crystal  symmetry  case  functional  distance from Al to C (the 3 nearest C among the neighbors of Al and of its starting site) [Å]  stretching force constant between Al and C (the 3 nearest C among the neighbors of Al and of its starting site) [eV/Å²]  distance from Al to Si (the 3 nearest Si among the neighbors of Al and of its starting site) [Å]  stretching force constant between Al and Si (the 3 nearest Si among the neighbors of Al and of its starting site) [eV/Å²]  distance from Al to Si (the 4th nearest Si among the neighbors of Al and of its starting site) [Å]  stretching force constant between Al and Si (the 4th nearest Si among the neighbors of Al and of its starting site) [eV/Å²]
4H-SiC  P63mc  Al on C's site, 4H polytype, hexagonal (h) C site, charge +3, 2 unpaired electrons, Al relaxed off the site, like an interstitial beside a vacancy  r²SCAN  2.05  5.3  2.26  11.5  3.57  0.5